DFT results

palladium nickel germanide (PdNiGe2) (P21/m), (010) facet, t_film = 7.0 Å by PBEsol => E_surf 1.51 J m-2
BaSn2Te3 (P-3m1), (11-20) surface, 9.2 Å film by optB88-vdW (remark: doubtful: it includes the strain energy of another functional's geometry) => E_surf 0.38 J m-2